DFT results

DFT (PBE) run on Hf3ZrN4 in Pm-3m finished: formation energy = -1.76 eV per atom
MACE-MPA-0 (machine-learned potential) run on Mg2SnS4 in Pnma finished: formation energy = -0.98 eV per atom
PBE+D3(BJ) run on Sb2SeSTe in P2/m finished: formation energy = -0.20 eV per atom
PET-OMat-S (machine-learned potential) run on r-BN in R3m (remark: doubtful: it includes the strain energy of another functional's geometry) finished: formation energy = -1.32 eV per atom; vs observed: formation enthalpy = -247.6 kJ/mol (r-BN (rhombohedral), 298 K, derived from measured w-BN to r-BN transformation enthalpy, transformation enthalpy calorimetry)
PBE+D3(BJ) run on Hf2ZrSe5Te in Cm, freestanding sheet, layer number N = 1 finished: formation energy = -1.14 eV per atom
MACE-MPA-0+D3(BJ) (machine-learned potential) run on In3Al3SbP3As2 in Cm finished: formation energy = -0.27 eV per atom
rSCAN run on PbPTe3 in R-3 (remark: doubtful: it includes the strain energy of another functional's geometry) finished: formation energy = -0.13 eV per atom
DFT (PBE) run on LiAgBi2I8 in C2/m finished: formation energy = -0.67 eV per atom
DFT (PBEsol) run on Ge2STe in Cm finished: formation energy = -0.18 eV per atom
DFT (PBE) run on CsAuI2Cl in I4/mmm finished: formation energy = -0.94 eV per atom
r2SCAN meta-GGA run on YAuH2O4 in Pm (remark: doubtful: it includes the strain energy of another functional's geometry) finished: formation energy = -1.50 eV per atom
r2SCAN meta-GGA run on PtPdSi2 in Pmc2_1 finished: formation energy = -0.60 eV per atom